crystal & symmetry & system & functional & remark & step dipole moment per period (positive if it lowers the work function) [D] \\
\hline
NiAl & Pm-3m & step along [011] on the Al-ended (100) surface, unreconstructed, one layer high, from the vicinal (2 -1 1) surface with terraces 4.0 Å wide, lowest-energy edge termination in PBEsol at midway chemical potentials, whose least coordinated atom is Al with 6 neighbours, stoichiometric & LDA on rescaled PBEsol geometries & rough, as it depends on the slab's thickness; such dipoles came out smaller than the few measured ones & 0.006 \\
cubic TiN & Fm$\bar{3}$m & step edge parallel to [010] between (100) terraces, no reconstruction, monolayer-high, from the (601) vicinal surface with 12.6 Å wide terraces & RPBE on rescaled PBEsol geometries & rough, as it depends on the slab's thickness; such dipoles came out smaller than the few measured ones & 0.002 \\
Ru & P63/mmc & step along [-12-10] on the (10-10) surface, unreconstructed, terrace ending in a close pair of planes, one layer high, from the vicinal (40-41) surface with terraces 16.9 Å wide, second lowest-energy edge termination in PBEsol, whose least coordinated atom is Ru with 6 neighbours & LDA on rescaled PBEsol geometries & such dipoles came out smaller than the few measured ones & 0.284 \\
cubic AlRu & Pm$\bar{3}$m & step (edge ∥ [010]) on the (100) surface (Al termination), unreconstructed, one layer high, from the vicinal (201) surface with terraces 6.0 Å wide, second lowest-energy edge termination in PBEsol at midway chemical potentials, whose least coordinated atom is Al with 8 neighbours, with 0.5 fewer Al atoms per period than the crystal and its terraces would have & GGA-PBEsol & such dipoles came out smaller than the few measured ones & -0.592 \\
NiSi2 & - & open step along [11-2] on the (111) surface, fluorite structure, unreconstructed, terrace ending in a whole Si-Ni-Si layer, one layer high, from the vicinal (021) surface with terraces 3.8 Å wide, third lowest-energy edge termination in PBEsol at midway chemical potentials, whose least coordinated atom is Si with 4 neighbours, stoichiometric & GGA-PBEsol & such dipoles came out smaller than the few measured ones & -0.268 \\
cubic Cu & Fm$\bar{3}$m & {100}-microfaceted close-packed step (A step) on the (111) surface, no reconstruction, monolayer-high, from the (335) vicinal surface with 8.0 Å wide terraces & LDA on rescaled PBEsol geometries & such dipoles came out smaller than the few measured ones & 0.121 \\
CoSi$_{2}$ & - & {100}-microfaceted close-packed step (A step) on the (111) surface, fluorite structure, unreconstructed, full Si-Co-Si trilayer termination, single-layer step on vicinal (223), terrace width 15.2 Å, most stable edge in PBEsol at midpoint chemical potentials, lowest-coordinated edge atom 5-fold Si, 1 excess Si per period relative to bulk and terraces & RPBE on rescaled PBEsol geometries & such dipoles came out smaller than the few measured ones & 0.216 \\
WSi$_{2}$ & - & step edge parallel to [1$\bar{1}$1] between (110) terraces, C11b structure, unreconstructed, one layer high, from the vicinal (3 2 -1) surface with terraces 9.8 Å wide, lowest-energy edge termination in PBEsol at midway chemical potentials, whose least coordinated atom is Si with 5 neighbours, stoichiometric & LDA on rescaled PBEsol geometries & such dipoles came out smaller than the few measured ones & -0.155 \\
ScAl$_{3}$ & - & non-close-packed step running along [11$\bar{2}$] on the (111) surface, L12 structure, unreconstructed, one layer high, from the vicinal (243) surface with terraces 8.6 Å wide, lowest-energy edge termination in PBEsol at midway chemical potentials, whose least coordinated atom is Sc with 6 neighbours, with 0.33 more Sc atoms per period than the crystal and its terraces would have & RPBE on rescaled PBEsol geometries & such dipoles came out smaller than the few measured ones & 1.382 \\
Ir & Fm-3m & step along [011] on the (100) surface, unreconstructed, one layer high, from the vicinal (3 -1 1) surface with terraces 4.1 Å wide & RPBE on rescaled PBEsol geometries & such dipoles came out smaller than the few measured ones & 0.098 \\
cubic W & Im$\bar{3}$m & step edge parallel to [001] between (110) terraces, no reconstruction, monolayer-high, from the (210) vicinal surface with 6.7 Å wide terraces & LDA on rescaled PBEsol geometries & such dipoles came out smaller than the few measured ones & 0.276 \\
cubic Mo & Im$\bar{3}$m & ledge along [0$\bar{1}$1] characteristic of vicinal planes tilted towards (100) from the (211) face, no reconstruction, monolayer-high, from the (833) vicinal surface with 9.9 Å wide terraces & LDA on rescaled PBEsol geometries & such dipoles came out smaller than the few measured ones & 0.141 \\